Simulation summary

M05 run on LaCu2BiO2S2 in Cmm2 finished: onset of the high-absorption region (α ≥ 10/μm) = 3.794 eV, reflectance at 589 nm = 20.67 %, n(589 nm) = 2.667, absorption index k at 589 nm = 0.000, n(193 nm) = 2.699, absorption index k at 193 nm = 1.071
HSE06 run on CuNbO3 in P2_1/c, monoclinic, biaxial ε∥ = -2%, (001) plane finished: onset of the high-absorption region (α ≥ 10/μm) = 2.485 eV, reflectance at 589 nm = 26.69 %, n(589 nm) = 3.137, absorption index k at 589 nm = 0.043, n(193 nm) = 2.652, absorption index k at 193 nm = 1.003
revTPSS run on ordered Sr0.5Ca0.5Te2 in P4/nbm, tetragonal finished: onset of the high-absorption region (α ≥ 10/μm) = 1.656 eV, reflectance at 589 nm = 32.34 %, n(589 nm) = 3.422, absorption index k at 589 nm = 0.823, n(193 nm) = 1.390, absorption index k at 193 nm = 1.923
rSCAN run on YBO3 in R-3c, rhombohedral finished: onset of the high-absorption region (α ≥ 10/μm) = 6.805 eV, reflectance at 589 nm = 8.245 %, n(589 nm) = 1.806, absorption index k at 589 nm = 0.000, n(193 nm) = 2.281, absorption index k at 193 nm = 0.054
HSE06 run on Ca2CuInO3S in P4/nmm, tetragonal finished: onset of the high-absorption region (α ≥ 10/μm) = 4.147 eV, reflectance at 589 nm = 14.35 %, n(589 nm) = 2.220, absorption index k at 589 nm = 0.019, n(193 nm) = 2.234, absorption index k at 193 nm = 0.833
LDA run on Rb2KCu3Bi2 in R-3m, rhombohedral finished: onset of the high-absorption region (α ≥ 10/μm) = 1.579 eV, reflectance at 589 nm = 44.23 %, n(589 nm) = 4.007, absorption index k at 589 nm = 1.915, n(193 nm) = 0.719, absorption index k at 193 nm = 1.305
HSE06 run on CaSnO3 in P4/mbm, tetragonal finished: onset of the high-absorption region (α ≥ 10/μm) = 5.115 eV, reflectance at 589 nm = 9.718 %, n(589 nm) = 1.906, absorption index k at 589 nm = 0.000, n(193 nm) = 2.212, absorption index k at 193 nm = 0.336
r²SCAN run on BaAgPSe4 in I-4, tetragonal, with the lattice vectors of BaAgPS4 (remark: doubtful: it relaxed to a cell whose proportions differ from the given one's by over 8%) finished: onset of the high-absorption region (α ≥ 10/μm) = 2.315 eV, reflectance at 589 nm = 24.30 %, n(589 nm) = 2.872, absorption index k at 589 nm = 0.427, n(193 nm) = 1.956, absorption index k at 193 nm = 1.391
rev-vdW-DF2 run on β-SnS in Cmcm, orthorhombic, under uniaxial strain of -0.8% in the [010] direction finished: onset of the high-absorption region (α ≥ 10/μm) = 1.262 eV, reflectance at 589 nm = 55.47 %, n(589 nm) = 5.261, absorption index k at 589 nm = 2.838, n(193 nm) = 0.951, absorption index k at 193 nm = 2.021 [experiment: unstrained SnS (orthorhombic): refractive index = 3.6 (single crystal, infrared, extrapolated to zero wavelength, excluding lattice and free-carrier parts, infrared reflection)]
mBJ run on Tl3TeO3F3 in R3, rhombohedral finished: onset of the high-absorption region (α ≥ 10/μm) = 3.817 eV, reflectance at 589 nm = 9.942 %, n(589 nm) = 1.921, absorption index k at 589 nm = 0.000, n(193 nm) = 2.061, absorption index k at 193 nm = 0.749
r2SCAN+rVV10 run on Sc2Se3 in Pnma finished: onset of the high-absorption region (α ≥ 10/μm) = 1.713 eV, reflectance at 589 nm = 35.69 %, n(589 nm) = 3.851, absorption index k at 193 nm = 1.695
evGW@r2SCAN run on antifluorite K2ReCl6 (remark: not the ground state) finished: onset of the high-absorption region (α ≥ 10/μm) = 6.302 eV, reflectance at 589 nm = 7.171 %, n(589 nm) = 1.732, absorption index k at 589 nm = 0.000, n(193 nm) = 2.560, absorption index k at 193 nm = 0.398